First-principles data

r2SCAN predicts that a (011)-oriented surface of orthorhombic N1 Zr3 (Pnma) has a surface energy of 2.07 J/m2. HSE06 predicts that rhombohedral Cr6 Lu2 Mo1 N9 (R-3) has a density of 8.22 g/cm³ and an energy above competing phases of 81 meV/atom. r2SCAN gives CsFeMoO5 (Pna21) a largest atomic moment of 3.66 μB, a magnetisation of 0.00 T and a lead of parallel spins over the best other order of -308 meV per magnetic atom. r2SCAN predicts that the (311) surface of OsCu2Zn3 (Cmmm) has a surface energy of 1.53 J/m2. r2SCAN+rVV10 gives orthorhombic Br2 Mn2 S1 (Cmcm) a computed least direct gap of 2.50 eV. r2SCAN gives tetragonal O2 Zn3 (P-4m2) a formation energy of -1.14 eV/atom. PET-MAD, harmonic, on a structure that the potential relaxed and DFT didn't predicts that monoclinic Au2 O5 Pt2 Zr1 (Pm) has a lowest optical phonon at Γ (negative if imaginary) by a learned potential of 9 cm⁻¹, a highest phonon at Γ without the LO shift by a learned potential of 798 cm⁻¹, a lowest phonon among the waves that double the cell (negative if imaginary) by a learned potential of -30 cm⁻¹, a most imaginary phonon (negative, or 0 if there is none) by a learned potential of -30 cm⁻¹ and a top of the phonon spectrum by a learned potential of 810 cm⁻¹. r2SCAN predicts that cubic Mn4 Mo1 Ta1 (F-43m) has a largest atomic moment of 2.90 μB, a magnetisation of 0.00 T, a size of the spin polarisation at Fermi level of 0.00 % and a lead of parallel spins over the best other order of -110 meV per magnetic atom.